Computed values

TaRhIr<sub>2</sub> (space group P4/mmm), constrained to the TaRhCo<sub>2</sub> lattice / DFT (PBEsol) / resistivity–mean free path product in the basal plane 9.917 10⁻¹⁶ Ω m² / out-of-plane (c-axis) ρλ product 11.07 10⁻¹⁶ Ω m²
hexagonal tantalum diboride / DFT (PBE) / resistivity–mean free path product in the basal plane 5.884 10⁻¹⁶ Ω m² / out-of-plane (c-axis) ρλ product 5.783 10⁻¹⁶ Ω m²